{"formula": "aluminum–palladium neutral-atom pair in isolation", "case": "most stable electronic state found, plus sign indicates excess positive charge on the Pd side", "xc": "scalar-relativistic r²SCAN", "dipole moment (1.1 Å apart) [D]": -1.08, "dipole moment (1.2 Å apart) [D]": -1.32, "dipole moment (1.3 Å apart) [D]": -1.23, "dipole moment (1.4 Å apart) [D]": -1.03, "dipole moment (1.5 Å apart) [D]": -0.83, "dipole moment (1.6 Å apart) [D]": -0.64}
{"formula": "gaseous ZrCl3(NiPr2)", "xc": "PBE0-D3(BJ)", "dipole moment [D]": 4.34, "HOMO energy [eV]": -7.25, "computed HOMO-LUMO gap [eV]": 5.40, "zero-point energy [kJ/mol]": 520.9, "standard entropy at 298 K [J/(mol K)]": 535, "harmonic wavenumber of the strongest infrared band [cm-1]": 402}
{"formula": "argon–krypton neutral-atom pair in isolation", "case": "most stable electronic state found, plus sign indicates excess positive charge on the Kr side", "xc": "scalar-relativistic r²SCAN", "dipole moment (0.2 Å apart) [D]": 0.44, "dipole moment (0.25 Å apart) [D]": -1.53, "dipole moment (0.3 Å apart) [D]": -2.42, "dipole moment (0.35 Å apart) [D]": -2.59, "dipole moment (0.4 Å apart) [D]": -2.73, "dipole moment (0.45 Å apart) [D]": -0.72}
{"formula": "an isolated pair of neutral Be and Lu atoms", "case": "lowest electronic state found, positive if the Lu end is positive", "xc": "scalar-relativistic r²SCAN", "dipole moment (1.6 Å apart) [D]": 3.06, "dipole moment (1.8 Å apart) [D]": 1.71, "dipole moment (2 Å apart) [D]": 2.27, "dipole moment (2.2 Å apart) [D]": 2.75, "dipole moment (2.4 Å apart) [D]": 1.52}
{"formula": "gaseous AsEt3", "xc": "PBE0-D3(BJ)", "dipole moment [D]": 1.09, "HOMO energy [eV]": -6.38, "computed HOMO-LUMO gap [eV]": 6.25, "zero-point energy [kJ/mol]": 517.4, "standard entropy at 298 K [J/(mol K)]": 426, "harmonic wavenumber of the strongest infrared band [cm-1]": 3044}
{"formula": "gaseous Ir(C5Me5)(cod)", "case": "name: (1,5-cyclooctadiene)(pentamethylcyclopentadienyl)iridium", "xc": "ωB97M-V without VV10//ωB97X-D3(BJ)", "dipole moment [D]": 2.17}
{"formula": "gaseous AlCl(NCO)", "case": "name: chloro(isocyanato)aluminium", "xc": "ωB97M-V without VV10//ωB97X-D3(BJ)", "dipole moment [D]": 2.01}
{"formula": "an isolated pair of neutral B and Ti atoms", "case": "lowest electronic state found, positive if the Ti end is positive", "xc": "scalar-relativistic r²SCAN", "dipole moment (0.35 Å apart) [D]": 2.07, "dipole moment (0.4 Å apart) [D]": 1.74, "dipole moment (0.45 Å apart) [D]": 1.44, "dipole moment (0.5 Å apart) [D]": 1.33, "dipole moment (0.6 Å apart) [D]": 1.73, "dipole moment (0.7 Å apart) [D]": 2.49}
{"formula": "arsenic–yttrium neutral-atom pair in isolation", "case": "most stable electronic state found, plus sign indicates excess positive charge on the Y side", "xc": "scalar-relativistic r²SCAN", "dipole moment (2.2 Å apart) [D]": 6.36}
{"formula": "gaseous [AlMe2(NMe2)]2", "xc": "PBE0-D3(BJ)", "dipole moment [D]": 0.84, "HOMO energy [eV]": -7.04, "computed HOMO-LUMO gap [eV]": 6.66, "zero-point energy [kJ/mol]": 816.9, "standard entropy at 298 K [J/(mol K)]": 581, "harmonic wavenumber of the strongest infrared band [cm-1]": 713}
{"formula": "gaseous ZrCl3(hfac)", "case": "hfac: hexafluoroacetylacetonato", "xc": "PBE0-D3(BJ)", "dipole moment [D]": 3.66, "HOMO energy [eV]": -8.96, "computed HOMO-LUMO gap [eV]": 5.02, "zero-point energy [kJ/mol]": 186.8, "standard entropy at 298 K [J/(mol K)]": 594, "harmonic wavenumber of the strongest infrared band [cm-1]": 1249}
{"formula": "tellurium–lead neutral-atom pair in isolation", "case": "most stable electronic state found, plus sign indicates excess positive charge on the Pb side", "xc": "scalar-relativistic r²SCAN", "dipole moment (0.4 Å apart) [D]": -1.83, "dipole moment (0.45 Å apart) [D]": 0.63, "dipole moment (0.5 Å apart) [D]": 3.06, "dipole moment (0.6 Å apart) [D]": -0.16, "dipole moment (0.7 Å apart) [D]": -0.66, "dipole moment (0.8 Å apart) [D]": 0.90}
{"formula": "gaseous RhI3", "case": "name: rhodium triiodide", "xc": "ωB97M-V without VV10//ωB97X-D3(BJ)", "remark": "a ground state's spin is unsure", "dipole moment [D]": 1.59}
{"formula": "gaseous BCpCl2", "xc": "PBE0-D3(BJ)", "dipole moment [D]": 1.40, "HOMO energy [eV]": -6.75, "computed HOMO-LUMO gap [eV]": 5.21, "zero-point energy [kJ/mol]": 236.7, "standard entropy at 298 K [J/(mol K)]": 372, "harmonic wavenumber of the strongest infrared band [cm-1]": 768}
{"formula": "gaseous SnH3(OSiMe3)", "case": "name: trihydrido(trimethylsiloxo)tin", "xc": "ωB97M-V without VV10//ωB97X-D3(BJ)", "dipole moment [D]": 1.20}
{"formula": "zirconium–gold neutral-atom pair in isolation", "case": "most stable electronic state found, plus sign indicates excess positive charge on the Au side", "xc": "scalar-relativistic r²SCAN", "dipole moment (0.8 Å apart) [D]": -5.87, "dipole moment (0.9 Å apart) [D]": -2.53, "dipole moment (1 Å apart) [D]": -3.20, "dipole moment (1.1 Å apart) [D]": -4.34, "dipole moment (1.2 Å apart) [D]": -5.49, "dipole moment (1.3 Å apart) [D]": -6.14}
{"formula": "gaseous RhI(PF3)2", "xc": "ωB97X-D3(BJ)", "dipole moment [D]": 2.36}
{"formula": "an isolated pair of neutral Tc and Ba atoms", "case": "lowest electronic state found, positive if the Ba end is positive", "xc": "scalar-relativistic r²SCAN", "dipole moment (0.8 Å apart) [D]": 1.58, "dipole moment (0.9 Å apart) [D]": -1.17, "dipole moment (1 Å apart) [D]": 1.49, "dipole moment (1.1 Å apart) [D]": 1.29, "dipole moment (1.2 Å apart) [D]": 0.89, "dipole moment (1.3 Å apart) [D]": 0.40}
{"formula": "gaseous Ge(CH2Ph)Cl3", "xc": "PBE0-D3(BJ)", "dipole moment [D]": 2.91, "HOMO energy [eV]": -7.33, "computed HOMO-LUMO gap [eV]": 5.77, "zero-point energy [kJ/mol]": 324.4, "standard entropy at 298 K [J/(mol K)]": 464, "harmonic wavenumber of the strongest infrared band [cm-1]": 432}
{"formula": "gaseous TaF5(py)", "case": "name: pentafluoro(pyridine)tantalum", "xc": "ωB97M-V without VV10//ωB97X-D3(BJ)", "dipole moment [D]": 7.42}
{"formula": "gaseous Ti(OMe)3(SMe)", "case": "name: (methanethiolato)trimethoxotitanium", "xc": "ωB97M-V without VV10//ωB97X-D3(BJ)", "dipole moment [D]": 2.58}
{"formula": "gaseous BCl2", "xc": "PBE0-D3(BJ)", "dipole moment [D]": 0.28, "HOMO energy [eV]": -6.45, "computed HOMO-LUMO gap [eV]": 4.40, "zero-point energy [kJ/mol]": 11.9, "standard entropy at 298 K [J/(mol K)]": 270, "harmonic wavenumber of the strongest infrared band [cm-1]": 1008}
{"formula": "gaseous GaC6H16N, the monomer of Ga2(NiPr2)2H4", "case": "from the crystal with space group C2/c, 2 formula units per primitive cell, hypothetical packing copied from the Al analogue", "xc": "rev-vdW-DF2", "dipole moment [D]": 1.20, "lowest harmonic wavenumber [cm-1]": 48}
{"formula": "gaseous InHFCl", "case": "name: chlorofluorohydridoindium", "xc": "ωB97M-V without VV10//ωB97X-D3(BJ)", "dipole moment [D]": 3.04}